According to r2SCAN meta-GGA, Zn-site-doped ZnO (P63mc, [Ge]/([Ge]+[Zn]) = 6.25%, N_Ge = 2.6×10²¹ cm⁻³) (periodic array of neutral dopants, at the undoped r2SCAN lattice, site symmetry m, no spin-orbit coupling) (remark: not checked against measurements) has a shift on doping of the fourth-lowest level into which the valence band edge splits of 0.199 eV and a spectral weight of the fourth-lowest level into which the valence band edge splits of 10 %.